First-principles data

We ran HSE06 on the complex formed by B substituting for Si and a vacant O site in sinoite (Si$_2$N$_2$O) and found that its total magnetic moment in charge state +1 is 0 μ_B, its total magnetic moment in charge state 0 is 1 μ_B and its total magnetic moment in charge state -1 is 0 μ_B. We ran r2SCAN on D023 MnPd$_3$ and found that its net spin moment is 0.00 μB/atom.